Calculated properties

La2BiSbO4Se2 (Amm2) / DFT-r2SCAN / shear modulus of elasticity: 43 GPa / modulus of elasticity in tension: 110 GPa